Simulation summary

Formula & Symmetry & Case & Functional & Remark & Result \\
\hline
V2WO8 & Cm & interstitial H & r²SCAN with HSE06 band edges & further charges may be stable & no. of unpaired e⁻ (charge +1) 0.00; no. of unpaired e⁻ (charge 0) 1 \\
Br4 O1 W1 & I4 & N substituting for O & r²SCAN+rVV10 with HSE06 band edges & further charges may be stable & no. of unpaired e⁻ (charge 0) 1; no. of unpaired e⁻ (charge -1) 0.00 \\
LiNbO3-type MgTiO$_3$ & R3c & Mg on the Ti site & r²SCAN with HSE06 band edges & - & no. of unpaired e⁻ (charge +1) 1; no. of unpaired e⁻ (charge 0) 0.00; no. of unpaired e⁻ (charge -1) 1; no. of unpaired e⁻ (charge -2) 0.00 \\
O3 Sn1 Sr1 & Imma & N substituting for O, Wyckoff site 8g, x = 0.25, y = 0.04, z = 0.25 & r²SCAN with HSE06 band edges & The perfect crystal gains by a distortion that a defect or a carrier set off in another calculation, so it is probably unstable at 0 K, and these numbers are for the undistorted form & no. of unpaired e⁻ (charge +1) 2; no. of unpaired e⁻ (charge 0) 1; no. of unpaired e⁻ (charge -1) 0.00 \\
ordered Ga$_{0.25}$Al$_{0.75}$N & Pmn2$_1$ & N on the Al site, Wyckoff position 2a (0, 0.83, 0.5) & r²SCAN with HSE06 band edges & - & no. of unpaired e⁻ (charge -4) 0.00 \\
Cu6 Se8 Sn1 W1 & F$\bar{4}$3m & Sn on the W site & r²SCAN with HSE06 band edges & further charges may be stable & no. of unpaired e⁻ (charge 0) 2; no. of unpaired e⁻ (charge -1) 1; no. of unpaired e⁻ (charge -2) 0.00 \\
monoclinic Sc$_2$O$_3$ & - & Mg substituting for Sc, Wyckoff position 4i (0.47, 0, 0.18) & r²SCAN with HSE06 band edges & - & no. of unpaired e⁻ (charge +1) 0.00; no. of unpaired e⁻ (charge 0) 1; no. of unpaired e⁻ (charge -1) 0.00 \\
Nb2 Pd3 Se8 & Pbam & Pd on the Nb site & r²SCAN with HSE06 band edges & - & no. of unpaired e⁻ (charge +1) 2; no. of unpaired e⁻ (charge 0) 1 \\